Computed values

Within r2SCAN+rVV10, Rb4VS4 in P42/nmc is found to have a V–S nearest-neighbor distance of 2.23 Å and a Rb–S nearest-neighbor distance of 3.35 Å.
Cs4BaCa3F12 in Im-3m was studied in DFT-r2SCAN, where its Ca–F nearest-neighbor distance equals 2.17 Å, its Ba–F nearest-neighbor distance equals 2.48 Å and its Cs–F nearest-neighbor distance equals 3.29 Å.
CsTaWO6 in Imma was studied in DFT-r2SCAN, where its W–O nearest-neighbor distance equals 1.90 Å, its Ta–O nearest-neighbor distance equals 1.96 Å and its Cs–O nearest-neighbor distance equals 3.21 Å.
RhGe13Si17P in P1 was studied in DFT-r2SCAN, where its Rh–Si nearest-neighbor distance equals 2.28 Å, its Rh–P nearest-neighbor distance equals 2.30 Å, its Si–P nearest-neighbor distance equals 2.31 Å, its minimum Si–Si interatomic distance equals 2.33 Å, its Ge–P nearest-neighbor distance equals 2.34 Å and its Ge–Si nearest-neighbor distance equals 2.38 Å.
Within r2SCAN+rVV10, Tl3PuSb2S6 in P-1 is found to have a Sb–S nearest-neighbor distance of 2.53 Å, a Pu–S nearest-neighbor distance of 2.78 Å and a Tl–S nearest-neighbor distance of 3.09 Å.
monoclinic CrCs₃O₄ in C2, #5 was studied in r2SCAN+U, where its Cr–O nearest-neighbor distance equals 1.70 Å and its Cs–O nearest-neighbor distance equals 2.77 Å.
Within DFT-r2SCAN, SrPd2SiAs in I4mm is found to have a Pd–Si nearest-neighbor distance of 2.45 Å, a Si–As nearest-neighbor distance of 2.46 Å and a Sr–As nearest-neighbor distance of 3.25 Å.
orthorhombic ZrGeF₆ in Cmme, #67 was studied in r2SCAN+rVV10, where its Ge–F nearest-neighbor distance equals 2.05 Å and its Zr–F nearest-neighbor distance equals 2.07 Å.
Within r2SCAN+rVV10, C32H28Cl4CuN6O2 in P-1 is found to have a N–Cu nearest-neighbor distance of 1.96 Å and a Cu–Cl nearest-neighbor distance of 2.28 Å.
Within DFT-r2SCAN, orthorhombic Pu₂PdBaS₄ in Cmcm, #63 is found to have a Pd–S nearest-neighbor distance of 2.46 Å, a Pu–S nearest-neighbor distance of 2.77 Å and a Ba–S nearest-neighbor distance of 3.07 Å.
tetragonal Ga₄AgPd₃Sr₂ in P4̄m2, #115 was studied in DFT-r2SCAN, where its Pd–Ga nearest-neighbor distance equals 2.52 Å, its Ag–Ga nearest-neighbor distance equals 2.58 Å and its Sr–Pd nearest-neighbor distance equals 3.38 Å.
monoclinic NpMnCsS₃ in P2₁/m, #11 was studied in r2SCAN+rVV10, where its Mn–S nearest-neighbor distance equals 2.34 Å, its Np–S nearest-neighbor distance equals 2.76 Å and its Cs–S nearest-neighbor distance equals 3.51 Å.
Within DFT-r2SCAN, orthorhombic In₄RuLa in Pmma, #51 is found to have a Ru–In nearest-neighbor distance of 2.61 Å and a La–Ru nearest-neighbor distance of 3.04 Å.
Within DFT-r2SCAN, monoclinic In₂RhBa₆ in P2₁/c, #14 is found to have a Ba–Rh nearest-neighbor distance of 2.99 Å and a Ba–In nearest-neighbor distance of 3.59 Å.
Within DFT-r2SCAN, CuAl in C2/m is found to have a Cu–Al nearest-neighbor distance of 2.56 Å.
Within r2SCAN+rVV10, trigonal TmSrCsBr₆ in P312, #149 is found to have a Tm–Br nearest-neighbor distance of 2.76 Å, a Sr–Br nearest-neighbor distance of 3.03 Å and a Cs–Br nearest-neighbor distance of 3.55 Å.
trigonal NpTbBaO₆ in P3̄1c, #163 was studied in DFT-r2SCAN, where its Np–O nearest-neighbor distance equals 2.02 Å, its Tb–O nearest-neighbor distance equals 2.27 Å and its Ba–O nearest-neighbor distance equals 2.73 Å.
rhombohedral CdHgNa₂Br₆ in R3, #146 was studied in r2SCAN+rVV10, where its Cd–Br nearest-neighbor distance equals 2.72 Å, its Hg–Br nearest-neighbor distance equals 2.75 Å and its Na–Br nearest-neighbor distance equals 2.87 Å.
Within DFT-r2SCAN, cubic RuNpBa₂O₆ in Fm3̄m, #225 is found to have a Ru–O nearest-neighbor distance of 2.06 Å, a Np–O nearest-neighbor distance of 2.10 Å and a Ba–O nearest-neighbor distance of 2.94 Å.
Within DFT-r2SCAN, FrRu(SO4)2 in C2/m is found to have a S–O nearest-neighbor distance of 1.45 Å, a Ru–O nearest-neighbor distance of 2.03 Å and a Fr–O nearest-neighbor distance of 3.21 Å.
monoclinic SrKSbS₄ in P2₁/m, #11 was studied in r2SCAN+rVV10, where its Sb–S nearest-neighbor distance equals 2.32 Å, its Sr–S nearest-neighbor distance equals 3.02 Å and its K–S nearest-neighbor distance equals 3.20 Å.
orthorhombic GaZnPtIr in Pmmm, #47 was studied in DFT-r2SCAN, where its Ir–Ga nearest-neighbor distance equals 2.63 Å and its Pt–Zn nearest-neighbor distance equals 2.63 Å.
Within r2SCAN+rVV10, orthorhombic CaTlNaBr₄ in Imma, #74 is found to have a Ca–Br nearest-neighbor distance of 2.86 Å, a Na–Br nearest-neighbor distance of 2.91 Å and a Tl–Br nearest-neighbor distance of 3.15 Å.
trigonal MnRb₃Ge₂Br₉ in P3̄m1, #164 was studied in r2SCAN+U+rVV10, where its Mn–Br nearest-neighbor distance equals 2.66 Å, its Ge–Br nearest-neighbor distance equals 2.72 Å and its Rb–Br nearest-neighbor distance equals 3.79 Å.